HSE06 gives cobalt-site zinc in monoclinic CoPd3Ni4 in C2/m, No. 12 (1 in 4) (remark: doubtful: the cells may be in different spin or electronic states, so their differences needn't come from the stated change) a N(E) within ~0.4 eV of EF of 0.294 states/eV per atom, a spin polarization near the Fermi level of -25.91 % and a net spin magnetization integrated over the cell of 23.85 μ_B.